Calculated properties

Ga3InHg2Se8 (space group C2, no. 5)
functional: r2SCAN
electron effective mass m*: 0.14 mₑ

K4Se5S (space group Cm)
functional: PBE+D4
electron effective mass m*: 0.45 mₑ

Mg4RbKAs2S2 (space group C222, no. 21)
functional: PBE
electron effective mass m*: 0.16 mₑ

ZnMgGe2O6 (space group R3, no. 146)
functional: r2SCAN
electron effective mass m*: 0.30 mₑ

GaAlSc2N4 (space group Cm, no. 8)
functional: PBE
electron effective mass m*: 0.41 mₑ

SnMg2GeO6 (space group R3, no. 146)
functional: PBE+D3(BJ)
electron effective mass m*: 0.26 mₑ

TaAgCu2S2Te2 (space group P2, no. 3)
functional: PBE
remark: doubtful
electron effective mass m*: 1.14 mₑ

barium sulfite (space group Pnma, no. 62)
functional: PBEsol
electron effective mass m*: 0.98 mₑ

Cd3ZnMgO5 (space group Cm, no. 8)
functional: PBE+D3(BJ)
electron effective mass m*: 0.09 mₑ

BiSbSe2Te (space group C2/m, no. 12), nanosheet, thickness of 2 layers
functional: PBEsol+D3
electron effective mass m*: 0.10 mₑ

GeSiO4 (space group C222_1, no. 20)
functional: PBE
electron effective mass m*: 0.54 mₑ

GaAl4As5 (space group Imm2)
functional: PBEsol
remark: doubtful
electron effective mass m*: 0.32 mₑ

Ba6SiGeO10 (space group I-42m, no. 121)
functional: SCAN
remark: doubtful
electron effective mass m*: 0.60 mₑ

GeSb2SeTe3 (space group R3m)
functional: rev-vdW-DF2
remark: doubtful: the gap is so narrow that the bands may be inverted
electron effective mass m*: 0.12 mₑ

AlIn3CdMgO8 (space group R3m, no. 160)
functional: optB88-vdW
electron effective mass m*: 0.23 mₑ

MgAg2C2O6 (space group P-1, no. 2)
functional: r²SCAN+rVV10
electron effective mass m*: 0.59 mₑ

Sc2InGaSi4O14 (space group C2)
functional: r2SCAN
electron effective mass m*: 0.59 mₑ

AlSc2B5N8 (space group Cm, no. 8)
functional: r2SCAN
electron effective mass m*: 0.94 mₑ

Ga2AlInP4 (space group Cm, no. 8)
functional: PBEsol
electron effective mass m*: 0.22 mₑ

Na3LiH4 (space group Pm-3m)
functional: r²SCAN+D4
electron effective mass m*: 0.62 mₑ

As2S2Se (space group I4_1md, no. 109)
functional: PBEsol+D3
remark: doubtful: it relaxed to a cell whose proportions differ from the given one's by over 8%
electron effective mass m*: 1.19 mₑ

Ba6N2AsP (space group Fm-3m)
functional: mBJ
electron effective mass m*: 0.36 mₑ

half-Heusler SnAuSc
functional: r2SCAN
remark: doubtful: the gap is so narrow that the bands may be inverted
electron effective mass m*: 0.52 mₑ

BiBr3 (space group C2/m)
functional: PBEsol+D3(BJ)
electron effective mass m*: 0.62 mₑ

palladium diarsenide (space group C2/c, no. 15)
functional: PBE
electron effective mass m*: 0.20 mₑ

W3S5Se (space group Cm, no. 8), nanosheet, 1L nanosheet
functional: PBE+D3(BJ)
remark: doubtful
electron effective mass m*: 0.33 mₑ

Ca4SiI2Br2 (space group P-42m, no. 111)
functional: PBEsol
electron effective mass m*: 0.21 mₑ

Ba4SeS7 (space group P1, no. 1)
functional: LDA
remark: doubtful
electron effective mass m*: 0.32 mₑ

Ga2SeS (space group P6_3mc, no. 186), nanosheet, 1L nanosheet
functional: GLLB-SC
electron effective mass m*: 0.51 mₑ

WSSe (space group P-3m1), sheet, 2 layers
functional: LDA
remark: doubtful
electron effective mass m*: 0.56 mₑ

Ge2SSe (space group P2_1/m, no. 11)
functional: r2SCAN
electron effective mass m*: 0.26 mₑ

Bi3SbTe6 (space group Cm), sheet, 1 layer
functional: PBE+D3(BJ)
electron effective mass m*: 0.10 mₑ